Computed values

## trigonal Cd$_{6}$MgHg$_{5}$S$_{6}$Te$_{6}$ (P31m)
r2SCAN+D4 results
remark: doubtful: it includes the strain energy of another functional's geometry
mixing energy relative to CdHgSTe and CdMgSTe in the P3m1 structure: 17.24 meV/atom

## monoclinic Cd$_{2}$MgHgS$_{2}$Te$_{2}$ (Cm)
WC results
remark: doubtful: it includes the strain energy of another functional's geometry
mixing energy relative to CdHgSTe and CdMgSTe in the P3m1 structure: -10.84 meV/atom